HSE06+D3(BJ) predicts that an I substitutional on Se in Mo3TaS6Se2 (P-6m2, #187) (1 in 8) has a near-Fermi-level density of states (DOS, window half-width ≈ 0.4 eV) of 0.125 states/eV per atom.
rVV10 predicts that a neutral S-on-Ti antisite (site 2 of 2) in ZrTi4S10 (P-3m1) (45-atom cell) (remark: doubtful: the average over energy may be far from the value at the Fermi level itself, and can even change the other way) has a near-Fermi-level density of states (DOS, window half-width ≈ 0.4 eV) of 0.185 states/eV per atom.
HSE06 gives a Sb substitutional on Ta (site 3 of 3) in NbTa5N3 (R3, #146) (1 in 20) a near-Fermi-level density of states (DOS, window half-width ≈ 0.4 eV) of 0.361 states/eV per atom.
PBEsol gives Zn8V (I4/mmm, #139) a near-Fermi-level density of states (DOS, window half-width ≈ 0.4 eV) of 0.507 states/eV per atom, a spin polarization near EF of 12.43 % and a maximum site-projected spin moment of 0.916 Bohr magnetons.
r2SCAN+SOC predicts that a Zn substitutional on Ga in GaTa2C MAX phase (P6_3/mmc, #194) (1 in 8) has a near-Fermi-level density of states (DOS, window half-width ≈ 0.4 eV) of 0.338 states/eV per atom.
optB88-vdW gives ordered Ba0.5Sr0.5AgZn (P-3m1, #164) a near-Fermi-level density of states (DOS, window half-width ≈ 0.4 eV) of 0.669 states/eV per atom.
r2SCAN+SOC gives a Cr substitutional on Si (9-fold site) in diplatinum silicide (P31m, #157) (1 in 9) a near-Fermi-level density of states (DOS, window half-width ≈ 0.4 eV) of 0.335 states/eV per atom, a total spin magnetic moment of the cell of 2.8 Bohr magnetons, a maximum site-projected spin moment of 2.871 Bohr magnetons and a maximum absolute site-resolved orbital moment m_orb of 0.151 Bohr magnetons.
r2SCAN gives Al3CoTi4 (Cm, #8) a near-Fermi-level density of states (DOS, window half-width ≈ 0.4 eV) of 0.860 states/eV per atom.
HSE06 predicts that an O substitutional on S in In2Pd3S2 (R-3m, #166) (1 in 8) has a near-Fermi-level density of states (DOS, window half-width ≈ 0.4 eV) of 0.314 states/eV per atom.
PBEsol gives Y2RhNi3Ga4 (C222) a near-Fermi-level density of states (DOS, window half-width ≈ 0.4 eV) of 0.611 states/eV per atom.
HSEsol predicts that Y6C3Se2 (C2/m, #12) has a near-Fermi-level density of states (DOS, window half-width ≈ 0.4 eV) of 0.330 states/eV per atom.
AM05 gives Ga2Ru3Mn (P2/m, #10) a near-Fermi-level density of states (DOS, window half-width ≈ 0.4 eV) of 0.735 states/eV per atom, a spin polarization near EF of 19.81 % and a maximum site-projected spin moment of 2.742 Bohr magnetons.
vdW-DF2 gives a Cd substitutional on Mg in Zn3LaMg2 (P6/mmm, #191) (1 in 12) a near-Fermi-level density of states (DOS, window half-width ≈ 0.4 eV) of 0.545 states/eV per atom.
PBEsol gives a Ga substitutional on Zn (site 2 of 2) in Zn4Cu3Pt (Pmma, #51) (1 in 16) a near-Fermi-level density of states (DOS, window half-width ≈ 0.4 eV) of 0.297 states/eV per atom.
HSE06 gives neutral B at an interstitial site in Ga3PtZr2 (P6_3/mmc, #194) (36-atom cell) a near-Fermi-level density of states (DOS, window half-width ≈ 0.4 eV) of 0.479 states/eV per atom.
HISS gives the neutral Al vacancy in AlCu6Co (P4/mmm, #123) (32-atom cell) a near-Fermi-level density of states (DOS, window half-width ≈ 0.4 eV) of 0.221 states/eV per atom, a total spin magnetic moment of the cell of 0.000 Bohr magnetons and a maximum site-projected spin moment of 1.986 Bohr magnetons.
HSE06 gives an Ag substitutional on Ni in Al9Ni2Ba (P6/mmm, #191) (1 in 4) a near-Fermi-level density of states (DOS, window half-width ≈ 0.4 eV) of 0.313 states/eV per atom.
MS1 gives Ag3MnSe4 (I-42m, #121) a near-Fermi-level density of states (DOS, window half-width ≈ 0.4 eV) of 0.578 states/eV per atom, a spin polarization near EF of 42.77 % and a maximum site-projected spin moment of 3.455 Bohr magnetons.
PBEsol gives a Mo substitutional on Zr in ZrScBa2O6 (Fm-3m, #225) (1 in 4) (remark: doubtful) a near-Fermi-level density of states (DOS, window half-width ≈ 0.4 eV) of 0.548 states/eV per atom.
PBEsol predicts that PtCoZr4 (P4/mcc, #124) has a near-Fermi-level density of states (DOS, window half-width ≈ 0.4 eV) of 1.157 states/eV per atom.
rMS-RPBEl gives CdAl3Ti12P2 (P-6, #174) a near-Fermi-level density of states (DOS, window half-width ≈ 0.4 eV) of 0.984 states/eV per atom and an alloy formation enthalpy from the P-62m parent compounds Ti6Cd2P and Ti6Al2P of 3.703 meV/atom.
MS-B86bl gives a Ge substitutional on Mn in Heusler Co2MnSi (Fm-3m, #225) (1 in 8) a near-Fermi-level density of states (DOS, window half-width ≈ 0.4 eV) of 0.290 states/eV per atom, a spin polarization near EF of 94.39 %, a total spin magnetic moment of the cell of 37 Bohr magnetons and a maximum site-projected spin moment of 3.122 Bohr magnetons.
LDA predicts that Nb3Ir (Pm-3n) has a near-Fermi-level density of states (DOS, window half-width ≈ 0.4 eV) of 0.763 states/eV per atom.
HSE06 predicts that a neutral Mo antisite on the Ta site (next to 2 Mo and 6 W) in MoW2Ta3 (Cmmm, #65) (36-atom cell) has a near-Fermi-level density of states (DOS, window half-width ≈ 0.4 eV) of 0.605 states/eV per atom.
HSE06 gives the neutral O vacancy in Bi4Ba3O12 (Im-3, #204) (38-atom cell) a near-Fermi-level density of states (DOS, window half-width ≈ 0.4 eV) of 0.063 states/eV per atom.
r2SCAN gives neutral H at an interstitial site in MoSnTe4 (P-6m2, #187) (24-atom cell) a near-Fermi-level density of states (DOS, window half-width ≈ 0.4 eV) of 0.344 states/eV per atom.
r2SCAN predicts that a neutral Ga antisite on the Pt site (5-fold site) in Ga4Pt3MnY2 (P-4m2, #115) (30-atom cell) has a near-Fermi-level density of states (DOS, window half-width ≈ 0.4 eV) of 0.497 states/eV per atom, a spin polarization near EF of -0.83 %, a total spin magnetic moment of the cell of 9.255 Bohr magnetons and a maximum site-projected spin moment of 3.605 Bohr magnetons.
vdW-DF-C09 predicts that a neutral Cu vacancy (site 3 of 3) in Rh3Cu5 (R-3m) (32-atom cell) has a near-Fermi-level density of states (DOS, window half-width ≈ 0.4 eV) of 0.956 states/eV per atom.
PBEsol gives an O substitutional on N in Sc3GeN2 (P6_3/mmc, #194) (1 in 12) a near-Fermi-level density of states (DOS, window half-width ≈ 0.4 eV) of 0.234 states/eV per atom.
HSE06 predicts that the neutral Ir vacancy (next to 3 Cu and 9 Ir) in CuIr3 (C2/m, #12) (36-atom cell) has a near-Fermi-level density of states (DOS, window half-width ≈ 0.4 eV) of 0.589 states/eV per atom.
SCAN gives Pb3BeS4 (P-43m, #215) a near-Fermi-level density of states (DOS, window half-width ≈ 0.4 eV) of 0.120 states/eV per atom.
r2SCAN gives the neutral Fe vacancy in FeNb4Ta3 (P4/mmm, #123) (32-atom cell) a near-Fermi-level density of states (DOS, window half-width ≈ 0.4 eV) of 1.145 states/eV per atom, a spin polarization near EF of -2.03 % and a maximum site-projected spin moment of 2.363 Bohr magnetons.